DFT results

| Compound | Space group | Case | Functional | Surface energy per unit area [J/m²] |
|---|---|---|---|---|
| lanthanum vanadate (001) surface | I4<sub>1</sub>/a, #88 | film thickness 14.8 Å | DFT-r2SCAN | 0.73 |